According to rVV10, a two-dimensional structure of monoclinic Co2TeO3Cl2 (P2_1/m) (1 layer thick) has a largest atomic spin magnetic moment of 2.459 μB.

At the DFT-LDA level, a two-dimensional structure of monoclinic yttrium iron fluoride YFeF6 (C2/m) (1 layer thick) shows a largest atomic spin magnetic moment of 4.278 μB.

At the r²SCAN level, monoclinic InAl3AsSb3 (Cm) shows a volume per atom of 29.0 Å3/atom.

At the GGA-PBEsol level, Hf substituting for Ti in TiTa6W (Pm-3) (1 in 4) shows an energy of substitution of 0.40 eV.